First-principles data

crystal & symmetry & case & method & remark & result \\
\hline
tetragonal KV$_2$S$_2$O & P4/mmm & +1.6% biaxial strain in the (001) plane & LDA & - & electronic density of states near the Fermi level (within about 0.4 eV) 0.383 states/eV per atom \\
tetragonal Ti$_6$CoAg & I4/mmm & - & GGA-PBEsol & - & volume 15.5 Å3/atom \\
tetragonal Cr$_5$Te$_4$ & I4/m & on the lattice of Ti5Te4 & GGA-PBEsol & doubtful & avg. NN distance r$_{NN}$ 2.684 Å; avg. 1NN shell distance (Cr site) 2.714 Å \\
Ti2CuAl2 & I4mm & +1% biaxial strain in the (001) plane & GGA-PBEsol & - & electronic density of states near the Fermi level (within about 0.2 eV) 0.666 states/eV per atom; strain energy 1.279 meV per atom; average in-plane stress (tensile positive) 1.595 GPa \\
cubic Ir$_3$Ge & Pm$\bar{3}$m & on the lattice of Ni3Ge & HSE & - & calculated E$_{gap}$ 0.00 eV \\
orthorhombic LaMn$_2$Si$_2$N & Cmmm & -1% uniaxial strain along [100] & PBEsol+DMFT & - & maximum long-time d-shell magnetic moment in the paramagnetic phase 1.937 μB; max. instantaneous d moment 2.566 μB \\
Ti5Sn3 & P63/mcm & - & r²SCAN & - & electronic density of states near the Fermi level (within about 0.4 eV) 0.843 states/eV per atom \\
hexagonal MoTaS$_2$Se$_2$ & P$\bar{6}$m2 & - & r2SCAN+rVV10 & - & electronic density of states near the Fermi level (within about 0.2 eV) 0.454 states/eV per atom \\
tetragonal Ti$_4$CuNi & P4/mmm & at 2 GPa & r²SCAN & - & volume 14.6 Å3/atom \\
monoclinic HfZr$_2$TiTe$_8$ & P2/m & at 8 GPa & r²SCAN & - & electronic density of states near the Fermi level (within about 0.4 eV) 0.318 states/eV per atom \\
orthorhombic PdCu$_5$Sn$_2$ & Pmm2 & - & mBEEF & - & electronic density of states near the Fermi level (within about 0.2 eV) 0.297 states/eV per atom \\
triclinic C$_6$H$_{12}$N$_2$PdS$_4$ & P$\bar{1}$ & -3% biaxial strain in the (100) plane & PET-OMat-S+D3(BJ) (machine-learned potential) & doubtful: it relaxed to a cell whose proportions differ from the given one's by over 8% & strain energy 1.482 meV per atom; average in-plane stress (tensile positive) -0.650 GPa \\
PtCoNi & P3m1 & - & GGA-PBEsol & - & calculated density 14.05 g/cm³; avg. NN distance r$_{NN}$ 2.485 Å; lattice constant a 2.618 Å; c-axis lattice parameter 12.45 Å; mean distance d$_{avg}$ of the 12 nearest atoms from the Pt site 2.690 Å \\
tetragonal Ru$_2$Co$_{11}$NiZn$_2$ & I4/mmm & +2% biaxial strain in the (001) plane, other dimensions held & GGA-PBEsol & - & calculated E$_{gap}$ 0.00 eV \\
monoclinic MnS$_6$F$_2$ & C2/m & spins ferromagnetic & rev-vdW-DF2 & - & volume 18.5 Å3/atom \\
Cu4PbSiS4Se2 & Cm & -2.4% biaxial strain in the (001) plane & r2SCAN+SOC & - & calculated E$_{gap}$ 0.00 eV \\